Calculated properties

A Ni-on-Hf substitution in Hf₃TiO₈ (I-42m) (4d site at (0, 0.5, 0.25)) was studied in r²SCAN with HSE06 band edges, where its triple acceptor level (2-/3-) above E_v equals 4.61 eV, its triple acceptor level (2-/3-) below E_c equals 0.54 eV, its transition level (3-/4-) above E_v equals 5.12 eV and its transition level (3-/4-) below E_c equals 0.04 eV.
Within r²SCAN with HSE06 band edges, a C-on-O substitution in hexagonal dysprosia (site 1a: 0 0 0) (remark: further charges may be stable; 4f levels left out) is found to have a double acceptor level (-/2-) above E_v of 3.60 eV and a double acceptor level (-/2-) below E_c of 2.15 eV.
Cu on Ga's site in Cu2Ga2Te3S (C2) was studied in r²SCAN+rVV10 with HSE06 band edges, where its acceptor level (0/-) above E_v equals 0.14 eV, its acceptor level (0/-) below E_c equals 1.34 eV, its double acceptor level (-/2-) above E_v equals 0.45 eV and its double acceptor level (-/2-) below E_c equals 1.03 eV.
Interstitial K in KNa2O(OH) (I4mm) was studied in HSE06, where its donor level (+/0) above E_v equals 3.80 eV and its donor level (+/0) below E_c equals 0.04 eV.
Within HSE06, a N vacancy in zinc azide (P2₁/c) (4e Wyckoff site, (x, y, z) = (0.41, 0.57, 0.82)) is found to have a donor level (+/0) above E_v of 3.51 eV, a donor level (+/0) below E_c of 1.39 eV, an acceptor level (0/-) above E_v of 4.18 eV and an acceptor level (0/-) below E_c of 0.73 eV.
An Y interstitial in yttrium trifluoride (P-3c1) was studied in HSE06, where its acceptor level (0/-) above E_v equals 8.62 eV and its acceptor level (0/-) below E_c equals 1.40 eV.
A S interstitial in Zn₂SeS (P3m1) was studied in HSE06, where its donor level (+/0) above E_v equals 0.24 eV, its donor level (+/0) below E_c equals 2.41 eV, its transition level (0/2-) above E_v equals 2.42 eV and its transition level (0/2-) below E_c equals 0.24 eV.
Within HSE06, Y vacancy in YP5 (P21/m) is found to have a donor level (+/0) above E_v of 0.11 eV and a donor level (+/0) below E_c of 0.60 eV.
Within r²SCAN with HSE06 band edges, an Ag vacancy in AgCuHgSiS₄ (I-4) is found to have an acceptor level (0/-) above E_v of 0.06 eV and an acceptor level (0/-) below E_c of 1.40 eV.
A Se vacancy in Ag₂Ga₂SeS₃ (C2) was studied in DD-RSH-CAM, where its transition level (2+/0) above E_v equals 1.26 eV, its transition level (2+/0) below E_c equals 1.28 eV, its acceptor level (0/-) above E_v equals 1.89 eV, its acceptor level (0/-) below E_c equals 0.65 eV, its double acceptor level (-/2-) above E_v equals 2.36 eV and its double acceptor level (-/2-) below E_c equals 0.18 eV.
Within PBE0, a pair made of a Si-on-Al substitution and an Al vacancy in theta-aluminum oxide (remark: the host may rearrange around Si_Al–v_Al(0); the host may rearrange around Si_Al–v_Al(-1)) is found to have an acceptor level (0/-) above E_v of 1.62 eV.
Within r²SCAN+rVV10 with HSE06 band edges, a Sn interstitial in tin(IV) sulfide (R-3m) (remark: further charges may be stable) is found to have a transition level (4+/2+) above E_v of 1.60 eV and a transition level (4+/2+) below E_c of 0.66 eV.
Interstitial Nb in fergusonite YNbO4 (C2/c) was studied in DD-RSH-CAM, where its transition level (5+/4+) above E_v equals 2.98 eV, its transition level (5+/4+) below E_c equals 3.41 eV, its transition level (4+/3+) above E_v equals 3.19 eV, its transition level (4+/3+) below E_c equals 3.20 eV, its triple donor level (3+/2+) above E_v equals 3.53 eV and its triple donor level (3+/2+) below E_c equals 2.86 eV.
A P vacancy in NaP₁₅ (P-1) (2i position, fractional coordinates 0.11, 0.91, 0.35) was studied in HSE06 (remark: further charges may be stable), where its donor level (+/0) above E_v equals 1.46 eV, its donor level (+/0) below E_c equals 0.58 eV, its acceptor level (0/-) above E_v equals 1.55 eV and its acceptor level (0/-) below E_c equals 0.49 eV.
An O vacancy in lithium tantalate (Pnma) (Wyckoff position 4c at (0.39, 0.25, 0.69)) was studied in DD-RSH-CAM (remark: further charges may be stable), where its double donor level (2+/+) above E_v equals 4.79 eV, its double donor level (2+/+) below E_c equals 0.64 eV, its donor level (+/0) above E_v equals 5.00 eV and its donor level (+/0) below E_c equals 0.43 eV.
A pair made of an O-on-N substitution and a Si-on-B substitution in c-boron nitride was studied in r2SCAN, where its transition level (2+/0) above E_v equals 3.40 eV.
A Te-on-Br substitution in KInBr₃ (P-3) (on the 6g position, fractional coordinates 0.09, 0.39, 0.12) was studied in HSE06, where its transition level (+/-) above E_v equals 1.73 eV and its transition level (+/-) below E_c equals 1.59 eV.
Within DD-RSH-CAM, a Sr vacancy in SrCaTeSe (R3m) is found to have a double acceptor level (-/2-) above E_v of 0.75 eV and a double acceptor level (-/2-) below E_c of 2.16 eV.
An O vacancy in HfAs₈O₁₈ (C2/c) (on the 8f position with (x, y, z) = (0.05, 0.46, 0.15)) was studied in HSE06 (remark: From another starting structure this defect rearranged the whole cell, so a lower form exists, its energies are upper limits, and its levels may be wrong), where its transition level (2+/0) above E_v equals 1.30 eV and its transition level (2+/0) below E_c equals 3.85 eV.
A Cu vacancy in CuAlTeSe (Cc) was studied in HSE06, where its acceptor level (0/-) above E_v equals 0.07 eV and its acceptor level (0/-) below E_c equals 2.09 eV.
Within HSE06, interstitial O in Lu2Ge2O7 (P-1) (remark: further charges may be stable) is found to have a transition level (0/2-) above E_v of 1.90 eV and a transition level (0/2-) below E_c of 3.40 eV.
A F-on-Se substitution in orthorhombic BiSbSe₃ (Wyckoff position 4c at (0.37, 0.25, 0.56)) was studied in HSE06, where its donor level (+/0) above E_v equals 1.34 eV and its donor level (+/0) below E_c equals 0.00 eV.
A pair made of a Re-on-W substitution and a W vacancy in 2H-tungsten disulphide was studied in HSE06, where its acceptor level (0/-) above E_v equals 0.13 eV, its acceptor level (0/-) below E_c equals 1.37 eV, its double acceptor level (-/2-) above E_v equals 0.92 eV and its double acceptor level (-/2-) below E_c equals 0.59 eV.
C vacancy in B4C (Cm) (site 2a at 0.2 0 0.99) was studied in r²SCAN with HSE06 band edges, where its double acceptor level (-/2-) above E_v equals 0.53 eV and its double acceptor level (-/2-) below E_c equals 3.27 eV.